Computed values

formula	space group	system	observed	theory	remark	ionization energy [eV]
Mo2SeTe3	Cm	sheet, 2 layers	-	r²SCAN+rVV10	doubtful	5.3
rhombohedral InGaSSe<sub>2</sub>	R3m	atomically thin sheet, 1L	-	HSE06+D3(BJ)	doubtful	5.2
W2SnS4Se2	Cm	sheet, 1 layer	-	rev-vdW-DF2	doubtful	5.7
LiAgSO4	I-4	(100) surface, 5.1 Å film	-	WC	-	6.4
monoclinic HgZn<sub>4</sub>SeTe<sub>4</sub>	Cm	(010) face, 4.3 Å slab	-	HSE	-	5.9
GaAl4N5	Immm	(001) surface, 14.4 Å film	-	LAK	-	4.8
monoclinic TaMoReSe<sub>6</sub>	Cm	atomically thin sheet, 3 layers thick	-	BEEF-vdW	-	5.3
trigonal MgZn<sub>2</sub>N<sub>2</sub>	P-3m1	(11-20) face, 5.0 Å slab	-	r²SCAN+D3(BJ)	-	4.9
CaAl2Si2-type BaMg<sub>2</sub>As<sub>2</sub>	-	(11-20) face, 8.9 Å slab	-	r²SCAN+rVV10	-	4.2
hexagonal FrPbCO<sub>3</sub>F	P-6m2	(11-20) face, 8.1 Å slab	-	r²SCAN+rVV10	-	5.7
monoclinic MgSiPAs	Cc	(010) face, 16.5 Å slab	-	mTASK	-	5.5
tetragonal Mg<sub>2</sub>ZnN<sub>2</sub>	I4/mmm	(110) face, 13.3 Å slab	-	HSE03	-	4.7
ZrSe2Cl2	-	F substituting for Cl in a sheet, 8.33% F	-	r²SCAN	-	6.1
Li2BaSiTe4	I-42m	(100) surface, 15.0 Å film	-	r²SCAN	-	5.6
monoclinic Pb<sub>2</sub>STe	C2/m	(001) face, 21.5 Å slab	-	HLE16	-	5.0
VNICl<sub>3</sub>	-	S dopant on a Cl site (site 3 of 3) in a sheet, doped with 5.56% sulfur	-	LDA	doubtful	6.4
orthorhombic NaNpCO<sub>5</sub>	Pmn2<sub>1</sub>	(100) face, 4.9 Å slab	-	HSE	-	5.6
fluorite calcium fluoride	-	(311) face, 9.8 Å slab	CaF2 (Fm-3m): ionisation energy 11.96 eV (printed as work function, counted from valence band top)	LDA	-	7.8
tetragonal InBN<sub>2</sub>	I-42d	(110) face, 9.5 Å slab	-	LAK	-	5.1
monoclinic Sb<sub>2</sub>Te<sub>5</sub>	C2/m	atomically thin sheet, 1L	-	LDA	-	5.4
tetragonal rubidium copper trichloride (RbCuCl<sub>3</sub>)	I4/mmm	(100) face, 10.2 Å slab	-	r²SCAN	doubtful: the k-mesh, or the interpolation on it, may be too coarse	6.4
tetragonal palladium(II) sulfide (PdS)	P4<sub>2</sub>/mmc	(101) face, 9.1 Å slab	-	r²SCAN	-	5.7
orthorhombic Mg<sub>2</sub>Cd<sub>3</sub>Te<sub>5</sub>	Imm2	(100) face, 9.2 Å slab	-	TPSS	-	5.6
CaO4Cl2	Ccce	sheet, 2 layers	-	rVV10	-	4.9
orthorhombic CdZn<sub>2</sub>Te<sub>3</sub>	Imm2	(010) face, 6.6 Å slab	-	r²SCAN	-	5.5
cubic Fr<sub>3</sub>IrF<sub>6</sub>	Fm-3m	(110) face, 13.6 Å slab	-	BEEF-vdW	doubtful: the cells may differ in a second way, such as a distortion that only some of them made, so their differences needn't come from the stated change	3.5
beta-magnesium silicide	-	(311) face, 11.4 Å slab	-	rSCAN	-	3.8
cubic thallium(I) chloride (TlCl)	Fm-3m	(001) face, 9.5 Å slab	-	LDA	-	5.8
LaYCu2O4	P-3m1	(11-20) surface, 5.5 Å film	-	HSE	-	4.5
monoclinic SnSi<sub>6</sub>C	Cm	(010) face, 3.6 Å slab	-	rev-vdW-DF2	-	4.9
rhombohedral CoI<sub>3</sub>	R-3	atomically thin sheet, 1L	-	HSE12s+SOC	-	5.7
monoclinic BiAlTe<sub>3</sub>	P2<sub>1</sub>/m	(001) face, 21.4 Å slab	-	HISS+SOC	-	4.5